At the optB88-vdW//rev-vdW-DF2 level, chlorine transfer from adsorbed SiBr2Cl to the Si-terminated HfSi(210) surface (b < c < a setting) to form adsorbed SiBr2 (remark: the same calculation in rev-vdW-DF2 missed its lab check) shows an Ea from the adsorbed reactant of 0.14 eV. According to hybrid DFT (HSE06), an Y atom occupying a Zr lattice site (YZr) in monoclinic ZrO2 (spin magnetic moments of 2 and 1 μB in charge states +1 and 0, respectively, metastable in charge state +1) (remark: the same atoms are lower as another defect; such energies were too low in their lab check) has a vertical emission energy for radiative capture of an electron by the defect in charge state +1 of 3.82 eV. According to hybrid DFT (HSE06), a C atom occupying a Mg lattice site (CMg) in ordered Mg0.75Cd0.25Te (P-43m) (alloy with an ordered atomic arrangement) has a 0–0 transition energy for electron capture starting from charge state +1 of 1.67 eV, a reorganization energy for electron capture by the q = +1 defect of 0.34 eV, an average phonon energy for electron capture in charge state +1 of 21 meV, a lower limit of the Huang-Rhys parameter for electron capture at q = +1 of 16.4, a configuration-coordinate crossing-point barrier for electron capture by the +1 charge state of 1.30 eV and a peak emission energy Eem for electron capture at charge +1 (if radiative) of 1.33 eV. According to HSE06 (relaxed in HSE06), an H at an O vacancy site in amorphous In Y oxide with In and Y in the atomic ratio 5:1 (averaged over sites) (remark: a learned potential made the glass; not checked against measurements; the RPA puts such levels lower in energy; some of its traps are shallow in r2SCAN, and may ionise in a larger cell) has a trap depth Ec − Et (+/-) of -0.67 eV and an energy separation EC − ET for the +1/-1 transition, each charge state having made any downhill hop of -0.74 eV. According to r2SCAN+rVV10, the band of the torsion of OH bonded to Si (the higher in wavenumber of 2 such; one mode per cell) at the reacting site after the step O-H* + MoO2Cl2 → O-MoO2Cl* + HCl on OH/Si(111) at 1 ML coverage (one OH atop each surface Si) (slab model with a cell area of 1.2 nm²) (remark: an idealized termination; the product may have lower forms) has an ω_harm of 496 1/cm and a harmonic frequency ω of the deuterated analog (D for H) of 366 1/cm. At the DFT (r2SCAN) level, an In atom (with a share of the trapped electrons; neighbours O at 2.10, 2.13, 2.16 and 2.24 Å; nearest metal In at 2.83 Å; 2.65 Å from the defect) at interstitial H (charge -1; as a hydroxyl; nearest metals Zn at 2.4 Å, In at 2.7 Å, In at 2.8 Å, In at 2.8 Å and Ga at 3.4 Å) in amorphous In-Ga-Zn-O (In:Ga:Zn = 4:2:3) (remark: not checked against measurements; a learned potential made the glass; it may ionize in a larger cell; metals trap two of the electrons, and in HSE06 such forms are almost never as stable as charge +1; includes a lasting rearrangement of the glass; without the cell's charged background, about 0.2 eV higher per unit of positive charge; with the core hole its sign may differ) shows an In 1s XPS binding energy shift (initial-state approximation) referenced to the mean of all In sites in the defect-free film of 0.36 eV and an initial-state ΔBE(In 1s) vs. the same atom without the defect of 0.56 eV. At the DD-PBE0 on r2SCAN geometries level, interstitially incorporated Rh in amorphous Y2Si2O7 (EF at midgap) (remark: not checked against measurements; a learned potential made the glass) shows a ground-state charge state of 1 e. According to hybrid DFT (HSE06), interstitial H near the Al2O3/In0.5Ga0.5As(110) interface (0.2 Å into the amorphous Al2O3 from interface 2, the lower (110) face of In0.5Ga0.5As against Al2O3, bonded to 1 As at charge +1, bonded to 1 Al + 1 Ga at charge -1) (remark: one site in one model; the H stays a proton, with its electrons on the stack's own atoms; this method missed its lab check) has a Fermi contact coupling of 69Ga at the atom carrying the most spin, charge state 0 of 1471.7 MHz.